{"compound": "MgPd3Cu2", "space_group": "P-3m1, no. 164", "system": "(10-10) facet, 3.7-Å-thick slab", "method": "DFT (LDA)", "remark": "doubtful: the k-mesh, or the interpolation on it, may be too coarse", "work function [eV]": 4.84}
{"compound": "Ru3Rh3Co", "space_group": "R3m, no. 160", "system": "(11-20) facet, 4.0-Å-thick slab", "method": "DFT-r2SCAN", "remark": "doubtful", "work function [eV]": 4.33}
{"compound": "SrIr2SnSb", "space_group": "P4/nmm, no. 129", "system": "(100) facet, 6.6-Å-thick slab", "method": "r²SCAN+SOC", "work function [eV]": 3.78}
{"compound": "Ti2FeIn", "system": "(110) surface slab, film thickness ~8 Å, plane indexed on the ordered lattice, Ga replacing the outermost In atoms", "method": "SCAN+rVV10", "work function [eV]": 4.47}
{"compound": "MoVS4", "space_group": "Cm, no. 8", "system": "two-dimensional structure, 2-layer slab", "method": "SCAN+rVV10", "work function [eV]": 6.18}
{"compound": "Co5Ga6", "space_group": "Immm, no. 71", "system": "(001) facet, 18.0-Å-thick slab", "method": "DFT-PBEsol", "work function [eV]": 4.78}
{"compound": "PdAuAg", "system": "(100) film, about 9 Å thick (on the ordered crystal's own axes)", "method": "DFT-PBEsol", "work function [eV]": 5.08}
{"compound": "Nb4Mo", "space_group": "I4/m, no. 87", "system": "(110) facet, 10.3-Å-thick slab", "method": "DFT-HSE06", "work function [eV]": 3.68}
{"compound": "LaIrAl3", "system": "(100) surface slab, film thickness ~9 Å", "method": "HISS+SOC", "work function [eV]": 3.87}
{"compound": "Ba2YS3", "space_group": "C2/m, no. 12", "system": "(010) facet, 18.9-Å-thick slab", "method": "r²SCAN+rVV10+SOC", "work function [eV]": 2.40}
{"compound": "Cu3Si (tricopper silicide)", "space_group": "P63/mmc, no. 194", "system": "(0001) facet, 8.1-Å-thick slab", "method": "r²SCAN+D4", "remark": "doubtful", "work function [eV]": 4.81}
{"compound": "Ta4Mo", "system": "(100) surface slab, slab thickness ca. 11 Å, Miller indices {210} in the underlying cubic lattice, Ni substitution at the outermost Ta positions", "method": "HISS", "work function [eV]": 4.47}
{"compound": "La3AgAl3Ge2", "space_group": "P-62m, no. 189", "system": "(10-10) facet, 12.6-Å-thick slab", "method": "DFT-PBEsol", "work function [eV]": 2.49}
{"compound": "La2AgCu", "space_group": "Pmn21", "system": "(100) surface, 7.0 Å film", "method": "BEEF-vdW", "work function [eV]": 3.27}
{"compound": "FePd3", "space_group": "R-3m, no. 166", "system": "(11-20) facet, 5.4-Å-thick slab", "method": "r²SCAN+rVV10", "work function [eV]": 4.76}
{"compound": "Hf5Te4", "space_group": "I4/m", "system": "(101) surface, 14.1 Å film", "method": "DFT-r2SCAN", "work function [eV]": 3.69}